Computed values

CsSi13P3 (space group Pmmn) by HSE -> theoretical least direct gap 0.95 eV
Hf3ZrO8 (space group P-1) by r²SCAN (remark: without LO-TO splitting) -> highest zone-center phonon frequency 766 cm⁻¹
clinoenstatite (MgSiO3) (space group P21/c) by HSE -> theoretical band gap 6.72 eV [expt.: MgSiO3 (enstatite, Pbca): band gap = 8.8 eV (300 K, normal-incidence specular reflectance)]
NbTeSeI2 (space group P-1) by r2SCAN+D4 -> bulk modulus 21 GPa